Simulation summary

formula  case  theory  remark  result
amorphous In-Zn oxide (In:Zn = 2:1)  In atom (neighbours O at 2.09, 2.13 and 2.15 Å; H at 2.02 Å; nearest metal Zn at 2.96 Å; 1.73 Å from the defect) with the most spin in its sphere at an O vacancy with one H 2.7 Å away (charge 0; as H on metal; the missing O was bonded to 3 In; the metals nearest to the vacant site are In at 1.7 Å, Zn at 2.4 Å, In at 2.5 Å, Zn at 2.5 Å and Zn at 3.2 Å)  HSE06 on r2SCAN geometries  a learned potential made the glass; the structure isn't a minimum in HSE06; it may ionize in a larger cell; this form is never the stable one in HSE06  net s spin on the atom (in its PAW sphere) 0.124 electrons; net p spin on the atom (in its PAW sphere) 0.102 electrons; net d spin on the atom (in its PAW sphere) 0.006 electrons
amorphous multicomponent oxide with In, Ga and Zn cations in a mole ratio of 4:2:3  Zn atom (neighbours O at 1.96, 1.97, 1.97 and 1.98 Å; nearest metal Ga at 3.04 Å; 4.7 Å from the defect) at an O vacancy holding one H (charge 0; as H on metal; the missing O was bonded to 2 In and 2 Zn; nearest metals In at 1.9 Å, Zn at 2.2 Å, In at 2.3 Å, Zn at 2.3 Å and In at 3.3 Å)  r2SCAN  a learned potential made the glass; this form is never the stable one in HSE06  net s spin on the atom (in its PAW sphere) 0.002 electrons; net p spin on the atom (in its PAW sphere) 0.002 electrons; net d spin on the atom (in its PAW sphere) 0.002 electrons
amorphous In-Ga mixed oxide with a molar In-to-Ga ratio of 3:1  In atom (neighbours O at 2.08, 2.12, 2.15, 2.20 and 2.43 Å; nearest metal Ga at 3.12 Å; 2.33 Å from the defect) at an O vacancy with one H 2.6 Å away (charge 0; as H on metal; the missing O was bonded to 2 In and 1 Ga; the metals nearest to the vacant site are Ga at 1.9 Å, In at 2.3 Å, In at 2.3 Å, Ga at 3.0 Å and In at 3.4 Å)  HSE06 on r2SCAN geometries  a learned potential made the glass; this form is never the stable one in HSE06  net s spin on the atom (in its PAW sphere) 0.008 electrons; net p spin on the atom (in its PAW sphere) 0.006 electrons; net d spin on the atom (in its PAW sphere) 0.003 electrons
amorphous multicomponent oxide with In, Ga and Zn cations in a mole ratio of 1:4:1  O atom (neighbours Ga at 1.86 Å (which has 3 O), Zn at 2.00 Å (4 O), Zn at 2.05 Å (5 O), In at 2.13 Å (5 O); 3.58 Å from the defect) at an O vacancy holding one H (charge 0; as H on metal; the missing O was bonded to 1 In and 2 Ga; nearest metals Ga at 1.7 Å, Ga at 1.9 Å, In at 2.4 Å, Ga at 3.4 Å and Zn at 3.5 Å)  LAK on r2SCAN geometries  a learned potential made the glass; it may ionize in a larger cell; this form is never the stable one in HSE06  net s spin on the atom (in its PAW sphere) 0.008 electrons; net p spin on the atom (in its PAW sphere) 0.048 electrons
low-density amorphous InGaZnO$_4$ (5.24 g/cm³)  In atom (neighbours O at 2.09, 2.12, 2.20, 2.22 and 2.44 Å; nearest metal In at 3.17 Å; 4.61 Å from the defect) at an O vacancy holding one H (charge 0; as H on metal; the missing O was bonded to 2 Ga and 1 Zn; nearest metals Zn at 1.8 Å, Ga at 2.0 Å, Ga at 2.8 Å, Ga at 3.7 Å and Ga at 4.0 Å)  HSE06 on r2SCAN geometries  a learned potential made the glass; this form is never the stable one in HSE06  net s spin on the atom (in its PAW sphere) 0.001 electrons; net p spin on the atom (in its PAW sphere) 0.000 electrons; net d spin on the atom (in its PAW sphere) 0.000 electrons
Ga$_2$O$_3$ with an amorphous structure  Ga atom (neighbours O at 1.82, 1.87, 1.97 and 1.98 Å; nearest metal Ga at 2.67 Å; 3.84 Å from the defect) at an O vacancy (charge +1; the missing O was bonded to 3 Ga; nearest metals Ga at 1.9 Å, Ga at 2.2 Å, Ga at 3.1 Å, Ga at 3.1 Å and Ga at 3.2 Å)  r2SCAN  a learned potential made the glass; this form is never the stable one in HSE06  net s spin on the atom (in its PAW sphere) 0.039 electrons; net p spin on the atom (in its PAW sphere) 0.044 electrons; net d spin on the atom (in its PAW sphere) 0.013 electrons
amorphous Ga-Zn mixed oxide with a molar Ga-to-Zn ratio of 5:1  O atom (neighbours Ga at 1.89 Å (which has 5 O), Ga at 1.91 Å (3 O), Ga at 2.03 Å (5 O), Zn at 2.38 Å (5 O); 2.5 Å from the defect) at an O vacancy with two H 2.3 and 2.4 Å away (charge +1; as H2; the missing O was bonded to 3 Ga; the metals nearest to the vacant site are Ga at 1.7 Å, Ga at 2.6 Å, Ga at 2.8 Å, Ga at 2.9 Å and Ga at 3.4 Å)  HSE06 on r2SCAN geometries  a learned potential made the glass; this form is never the stable one in HSE06  net s spin on the atom (in its PAW sphere) 0.007 electrons; net p spin on the atom (in its PAW sphere) 0.047 electrons
In$_2$O$_3$ with an amorphous structure  O atom (neighbours In at 2.10 Å (which has 5 O), In at 2.10 Å (4 O), In at 2.26 Å (5 O), In at 2.34 Å (5 O); 2.89 Å from the defect) at an O vacancy holding one H (charge 0; as H on metal; the missing O was bonded to 4 In; nearest metals In at 2.4 Å, In at 2.5 Å, In at 2.5 Å, In at 2.5 Å and In at 2.6 Å)  LAK on r2SCAN geometries  a learned potential made the glass; it may ionize in a larger cell; this form is never the stable one in HSE06  net s spin on the atom (in its PAW sphere) 0.006 electrons; net p spin on the atom (in its PAW sphere) 0.048 electrons
amorphous Ga-Zn mixed oxide with a molar Ga-to-Zn ratio of 1:1  H atom (neighbours Ga at 1.66 Å (which has 3 O), Ga at 1.83 Å (3 O); nearest O at 2.61 and 2.65 Å) at an O vacancy holding one H (charge 0; as H on metal; the missing O was bonded to 3 Ga; nearest metals Ga at 1.6 Å, Ga at 2.0 Å, Ga at 2.1 Å, Zn at 3.2 Å and Zn at 3.3 Å)  LAK on r2SCAN geometries  a learned potential made the glass; it may ionize in a larger cell; this form is never the stable one in HSE06  net s spin on the atom (in its PAW sphere) 0.026 electrons
amorphous multicomponent oxide with In, Ga and Zn cations in a mole ratio of 4:1:1  In atom (neighbours O at 2.07, 2.08, 2.16, 2.18, 2.51 and 2.60 Å; nearest metal Zn at 3.01 Å; 6.13 Å from the defect) at an O vacancy holding one H (charge 0; as H on metal; the missing O was bonded to 3 In; nearest metals In at 1.9 Å, In at 2.3 Å, In at 2.8 Å, In at 3.1 Å and Ga at 3.1 Å)  r2SCAN  a learned potential made the glass; the structure isn't a minimum in HSE06; this form is never the stable one in HSE06  net s spin on the atom (in its PAW sphere) 0.003 electrons; net p spin on the atom (in its PAW sphere) 0.001 electrons; net d spin on the atom (in its PAW sphere) 0.000 electrons
amorphous multicomponent oxide with In, Ga and Zn cations in a mole ratio of 10:1:1  H atom (neighbours Ga at 1.56 Å (which has 3 O); nearest O at 2.81 and 2.85 Å) at an O vacancy holding one H (charge 0; as H on metal; the missing O was bonded to 2 In and 1 Ga; nearest metals In at 2.1 Å, Ga at 2.2 Å, In at 2.4 Å, Zn at 3.8 Å and In at 3.9 Å)  LAK on r2SCAN geometries  a learned potential made the glass; it may ionize in a larger cell; this form is never the stable one in HSE06  net s spin on the atom (in its PAW sphere) 0.015 electrons
amorphous multicomponent oxide with In, Ga and Zn cations in a mole ratio of 1:3:2  O atom (neighbours Zn at 1.86 Å (which has 2 O), Ga at 1.87 Å (5 O), Zn at 1.97 Å (4 O); 1.79 Å from the defect) at an O vacancy with one H 3.9 Å away (charge 0; as H on metal; the missing O was bonded to 2 Ga and 1 Zn; the metals nearest to the vacant site are Zn at 1.4 Å, Ga at 1.9 Å, Ga at 2.3 Å, Zn at 3.1 Å and Zn at 3.7 Å)  LAK on r2SCAN geometries  a learned potential made the glass; this form is never the stable one in HSE06  net s spin on the atom (in its PAW sphere) 0.004 electrons; net p spin on the atom (in its PAW sphere) 0.073 electrons
amorphous multicomponent oxide with In, Ga and Zn cations in a mole ratio of 1:1:2  O atom (neighbours Ga at 1.81 Å (which has 4 O), Zn at 1.95 Å (4 O), In at 2.06 Å (4 O); 2.77 Å from the defect) at an O vacancy with one H 3.1 Å away (charge 0; as H on metal; the missing O was bonded to 2 Ga and 1 Zn; the metals nearest to the vacant site are In at 1.9 Å, Zn at 2.2 Å, Ga at 2.7 Å, In at 3.0 Å and Ga at 3.1 Å)  LAK on r2SCAN geometries  a learned potential made the glass; it may ionize in a larger cell; this form is never the stable one in HSE06  net s spin on the atom (in its PAW sphere) 0.008 electrons; net p spin on the atom (in its PAW sphere) 0.074 electrons
amorphous Ga-Zn mixed oxide with a molar Ga-to-Zn ratio of 1:2  Zn atom (neighbours O at 1.88 and 1.93 Å; H at 1.74 Å; nearest metal Ga at 2.55 Å; 1.55 Å from the defect) at an O vacancy holding one H (charge 0; as H on metal; the missing O was bonded to 2 Ga and 1 Zn; nearest metals Zn at 1.6 Å, Ga at 1.9 Å, Ga at 2.1 Å, Zn at 3.1 Å and Zn at 3.5 Å)  r2SCAN  a learned potential made the glass; this form is never the stable one in HSE06  net s spin on the atom (in its PAW sphere) 0.012 electrons; net p spin on the atom (in its PAW sphere) 0.050 electrons; net d spin on the atom (in its PAW sphere) 0.028 electrons
amorphous multicomponent oxide with In, Ga and Zn cations in a mole ratio of 2:1:3  O atom (neighbours Zn at 1.99 Å (which has 4 O), Zn at 2.01 Å (4 O), In at 2.13 Å (6 O), In at 2.24 Å (5 O); 3.48 Å from the defect) at an O vacancy with one H 2.1 Å away (charge 0; as H on metal; the missing O was bonded to 2 In, 1 Ga and 1 Zn; the metals nearest to the vacant site are In at 1.7 Å, In at 1.8 Å, Ga at 2.5 Å, Zn at 2.6 Å and Zn at 3.2 Å)  HSE06 on r2SCAN geometries  a learned potential made the glass; this form is never the stable one in HSE06  net s spin on the atom (in its PAW sphere) 0.003 electrons; net p spin on the atom (in its PAW sphere) 0.046 electrons
amorphous multicomponent oxide with In, Ga and Zn cations in a mole ratio of 1:3:6  Ga atom (neighbours O at 1.80, 1.86 and 1.87 Å; nearest metal Zn at 2.62 Å; 2.28 Å from the defect) with the most spin in its sphere at an O vacancy holding one H (charge 0; as H on metal; the missing O was bonded to 2 Ga and 2 Zn; nearest metals Zn at 2.0 Å, Zn at 2.1 Å, Ga at 2.1 Å, Ga at 2.3 Å and Zn at 3.1 Å)  LAK on r2SCAN geometries  a learned potential made the glass; this form is never the stable one in HSE06  net s spin on the atom (in its PAW sphere) 0.073 electrons; net p spin on the atom (in its PAW sphere) 0.102 electrons; net d spin on the atom (in its PAW sphere) 0.011 electrons
amorphous In-Zn mixed oxide with a molar In-to-Zn ratio of 1:1  In atom (neighbours O at 2.01, 2.03 and 2.14 Å; nearest metal Zn at 2.88 Å; 2.89 Å from the defect) with the most spin in its sphere at an O vacancy holding one H (charge 0; as H on metal; the missing O was bonded to 1 In and 2 Zn; nearest metals Zn at 1.6 Å, In at 2.1 Å, Zn at 2.3 Å, In at 2.9 Å and Zn at 3.4 Å)  LAK on r2SCAN geometries  a learned potential made the glass; this form is never the stable one in HSE06  net s spin on the atom (in its PAW sphere) 0.094 electrons; net p spin on the atom (in its PAW sphere) 0.098 electrons; net d spin on the atom (in its PAW sphere) 0.001 electrons
amorphous multicomponent oxide with In, Ga and Zn cations in a mole ratio of 5:1:6  O atom (neighbours Zn at 1.95 Å (which has 4 O), Zn at 2.07 Å (3 O), In at 2.24 Å (5 O), In at 2.30 Å (6 O); 2.66 Å from the defect) at an O vacancy with one H 2.7 Å away (charge 0; as H on metal; the missing O was bonded to 1 In and 3 Zn; the metals nearest to the vacant site are Zn at 1.9 Å, Zn at 2.0 Å, In at 2.2 Å, Zn at 2.2 Å and Zn at 3.1 Å)  LAK on r2SCAN geometries  a learned potential made the glass; it may ionize in a larger cell; this form is never the stable one in HSE06  net s spin on the atom (in its PAW sphere) 0.005 electrons; net p spin on the atom (in its PAW sphere) 0.026 electrons
amorphous In-Ga mixed oxide with a molar In-to-Ga ratio of 1:1  Ga atom (neighbours O at 1.85, 1.85, 1.93 and 1.96 Å; nearest metal In at 3.05 Å; 1.97 Å from the defect) at an O vacancy with one H 3.2 Å away (charge 0; as H on metal; the missing O was bonded to 1 In and 2 Ga; the metals nearest to the vacant site are In at 1.6 Å, Ga at 2.0 Å, Ga at 2.7 Å, Ga at 3.5 Å and In at 3.7 Å)  LAK on r2SCAN geometries  a learned potential made the glass; this form is never the stable one in HSE06  net s spin on the atom (in its PAW sphere) 0.004 electrons; net p spin on the atom (in its PAW sphere) 0.017 electrons; net d spin on the atom (in its PAW sphere) 0.012 electrons
amorphous multicomponent oxide with In, Ga and Zn cations in a mole ratio of 1:1:4  Zn atom (neighbours O at 1.91, 1.92, 2.06 and 2.06 Å; nearest metal Ga at 2.86 Å; 6.32 Å from the defect) at an O vacancy holding one H (charge 0; as H on metal; the missing O was bonded to 2 Ga and 2 Zn; nearest metals Ga at 1.8 Å, Zn at 1.8 Å, Zn at 2.5 Å, Ga at 2.6 Å and Zn at 3.3 Å)  LAK on r2SCAN geometries  a learned potential made the glass; it may ionize in a larger cell; this form is never the stable one in HSE06  net s spin on the atom (in its PAW sphere) 0.003 electrons; net p spin on the atom (in its PAW sphere) 0.002 electrons; net d spin on the atom (in its PAW sphere) 0.000 electrons
amorphous Ga-Zn mixed oxide with a molar Ga-to-Zn ratio of 2:1  O atom (neighbours Ga at 1.86 Å (which has 3 O), Zn at 1.92 Å (4 O), Ga at 1.94 Å (5 O); 4.65 Å from the defect) at an O vacancy holding one H (charge 0; as H on metal; the missing O was bonded to 3 Ga; nearest metals Ga at 2.2 Å, Ga at 2.3 Å, Ga at 2.4 Å, Ga at 2.7 Å and Zn at 3.0 Å)  LAK on r2SCAN geometries  a learned potential made the glass; this form is never the stable one in HSE06  net s spin on the atom (in its PAW sphere) 0.008 electrons; net p spin on the atom (in its PAW sphere) 0.093 electrons
amorphous multicomponent oxide with In, Ga and Zn cations in a mole ratio of 2:3:1  O atom (neighbours Ga at 1.87 Å (which has 4 O), Ga at 1.90 Å (5 O), In at 2.16 Å (3 O); 2.65 Å from the defect) at an O vacancy with one H 2.3 Å away (charge 0; as H on metal; the missing O was bonded to 2 In and 1 Ga; the metals nearest to the vacant site are Ga at 1.7 Å, In at 1.8 Å, In at 2.5 Å, Ga at 2.9 Å and Zn at 3.1 Å)  r2SCAN  a learned potential made the glass; this form is never the stable one in HSE06  net s spin on the atom (in its PAW sphere) 0.007 electrons; net p spin on the atom (in its PAW sphere) 0.034 electrons
amorphous In-Ga-Zn oxide (In:Ga:Zn = 2:1:2)  In atom (neighbours O at 2.07, 2.10, 2.12 and 2.20 Å; nearest metal In at 3.13 Å; 2.05 Å from the defect) with the most spin in its sphere at an O vacancy with one H 3.6 Å away (charge 0; as H on metal; the missing O was bonded to 1 In, 1 Ga and 1 Zn; the metals nearest to the vacant site are In at 1.9 Å, In at 2.0 Å, In at 2.1 Å, In at 3.3 Å and In at 3.8 Å)  r2SCAN  a learned potential made the glass; this form is never the stable one in HSE06  net s spin on the atom (in its PAW sphere) 0.063 electrons; net p spin on the atom (in its PAW sphere) 0.039 electrons; net d spin on the atom (in its PAW sphere) 0.008 electrons
amorphous In-Zn mixed oxide with a molar In-to-Zn ratio of 1:2  O atom (neighbours Zn at 2.05 Å (which has 5 O), In at 2.18 Å (5 O), In at 2.25 Å (6 O), In at 2.31 Å (5 O); 3.13 Å from the defect) at an O vacancy with one H 2.0 Å away (charge 0; as H on metal; the missing O was bonded to 2 In and 2 Zn; the metals nearest to the vacant site are Zn at 1.9 Å, In at 2.0 Å, In at 2.2 Å, Zn at 3.0 Å and Zn at 3.3 Å)  LAK on r2SCAN geometries  a learned potential made the glass; it may ionize in a larger cell; this form is never the stable one in HSE06  net s spin on the atom (in its PAW sphere) 0.004 electrons; net p spin on the atom (in its PAW sphere) 0.042 electrons
amorphous multicomponent oxide with In, Ga and Zn cations in a mole ratio of 3:1:1  H atom (neighbours In at 1.72 Å (which has 4 O), In at 2.18 Å (4 O); nearest O at 2.11 and 2.61 Å) at an O vacancy with one H 2.4 Å away (charge 0; as H on metal; the missing O was bonded to 3 In and 1 Ga; the metals nearest to the vacant site are Ga at 1.6 Å, In at 2.3 Å, In at 2.5 Å, In at 3.6 Å and Ga at 3.8 Å)  HSE06 on r2SCAN geometries  a learned potential made the glass; it may ionize in a larger cell; this form is never the stable one in HSE06  net s spin on the atom (in its PAW sphere) 0.021 electrons
amorphous In-Ga mixed oxide with a molar In-to-Ga ratio of 1:5  Ga atom (neighbours O at 1.90, 1.91, 1.97, 2.00 and 2.03 Å; H at 2.02 Å; nearest metal Ga at 2.81 Å; 1.86 Å from the defect) at an O vacancy holding one H (charge 0; as H on metal; the missing O was bonded to 3 Ga; nearest metals Ga at 1.9 Å, Ga at 1.9 Å, Ga at 2.5 Å, Ga at 3.3 Å and Ga at 3.5 Å)  r2SCAN  a learned potential made the glass; this form is never the stable one in HSE06  net s spin on the atom (in its PAW sphere) 0.004 electrons; net p spin on the atom (in its PAW sphere) 0.004 electrons; net d spin on the atom (in its PAW sphere) 0.002 electrons
amorphous In-Ga mixed oxide with a molar In-to-Ga ratio of 2:1  O atom (neighbours In at 2.14 Å (which has 3 O), In at 2.18 Å (5 O), In at 2.19 Å (6 O), In at 2.39 Å (6 O); 2.81 Å from the defect) at an O vacancy holding one H (charge 0; as H on metal; the missing O was bonded to 2 In and 2 Ga; nearest metals Ga at 1.9 Å, Ga at 2.1 Å, In at 2.2 Å, In at 2.6 Å and Ga at 3.4 Å)  r2SCAN  a learned potential made the glass; the structure isn't a minimum in HSE06; it may ionize in a larger cell; this form is never the stable one in HSE06  net s spin on the atom (in its PAW sphere) 0.010 electrons; net p spin on the atom (in its PAW sphere) 0.074 electrons
amorphous multicomponent oxide with In, Ga and Zn cations in a mole ratio of 3:1:2  In atom (neighbours O at 2.14, 2.17, 2.18, 2.24 and 2.27 Å; H at 1.93 Å; nearest metal Zn at 3.19 Å; 1.93 Å from the defect) at an O vacancy with one H 2.2 Å away (charge 0; as H on metal; the missing O was bonded to 2 In and 1 Ga; the metals nearest to the vacant site are Ga at 1.7 Å, In at 2.0 Å, In at 2.4 Å, Ga at 3.4 Å and Zn at 3.5 Å)  r2SCAN  a learned potential made the glass; this form is never the stable one in HSE06  net s spin on the atom (in its PAW sphere) 0.008 electrons; net p spin on the atom (in its PAW sphere) 0.012 electrons; net d spin on the atom (in its PAW sphere) 0.006 electrons
amorphous Ga-Zn mixed oxide with a molar Ga-to-Zn ratio of 1:5  Zn atom (neighbours O at 1.94, 1.94, 1.94 and 2.11 Å; nearest metal Zn at 2.86 Å; 7.27 Å from the defect) at an O vacancy holding one H (charge 0; as H on metal; the missing O was bonded to 1 Ga and 2 Zn; nearest metals Zn at 1.8 Å, Zn at 2.1 Å, Zn at 2.7 Å, Ga at 2.7 Å and Zn at 2.8 Å)  LAK on r2SCAN geometries  a learned potential made the glass; this form is never the stable one in HSE06  net s spin on the atom (in its PAW sphere) 0.002 electrons; net p spin on the atom (in its PAW sphere) 0.003 electrons; net d spin on the atom (in its PAW sphere) 0.002 electrons
amorphous In-Ga-Zn oxide (In:Ga:Zn = 1:2:1)  Zn atom (neighbours O at 1.90, 1.93, 2.01 and 2.13 Å; nearest metal Ga at 2.96 Å; 6.19 Å from the defect) at an O vacancy holding one H (charge 0; as H on metal; the missing O was bonded to 1 In and 2 Ga; nearest metals Ga at 1.8 Å, Ga at 2.3 Å, Ga at 3.1 Å, In at 3.4 Å and Ga at 3.5 Å)  LAK on r2SCAN geometries  a learned potential made the glass; this form is never the stable one in HSE06  net s spin on the atom (in its PAW sphere) 0.003 electrons; net p spin on the atom (in its PAW sphere) 0.003 electrons; net d spin on the atom (in its PAW sphere) 0.003 electrons